DFT results

Task: estimate the ωB97M(2) with measured sublimation enthalpies result for the reaction MoBr4(g) + N2H4(g) → Mo(s) + N2(g) + 4 HBr(g) (remark: the same calculation in ωB97M-V missed its lab check).
Answer: change in enthalpy on reaction, ΔH, at 298 K -0.79 eV